Simulation summary

Crystal	Case	Theory	Remark	Result
clean Cu(111)	reaction HfCp(NMe2)3 → C11H22HfN3* + H* (by C-H scission; HfCp(NMe2)3 = (cyclopentadienyl)tris(dimethylamido)hafnium) at a full inhibitor layer of (dimethylamino)dimethyl(octyl)silane (bound by SiMe2(nOct)(NMe2) → SiC12H28N* + ½ H2; 1.3 per nm²), 1.48 nm² supercell	rev-vdW-DF2//r2SCAN+rVV10	not checked against measurements; the inhibitors move aside, over an unknown barrier	transition-state energy (relative to the separated reactants) 0.82 eV; activation barrier (from the adsorbed state) 1.50 eV; shift of the transition-state energy by the inhibitor (inhibited less uninhibited surface, each at its best site) 1.16 eV
bare Ru(0001)	reaction Ru(EtCp)2 → C14H17Ru* + H* (by C-H scission; Ru(EtCp)2 = bis(ethylcyclopentadienyl)ruthenium) at a full inhibitor layer of phenylphosphonic acid (bound by PhPO3H2 → PC6H6O3* + ½ H2; 1.9 per nm²), 1.57 nm² cell	optB88-vdW//r2SCAN+rVV10	not checked against measurements	transition-state energy (relative to the separated reactants) 0.87 eV; activation barrier (from the adsorbed state) 2.12 eV; shift of the transition-state energy by the inhibitor (inhibited less uninhibited surface, each at its best site) 2.55 eV; reaction energy (from the separated reactants to the adsorbed products) 0.56 eV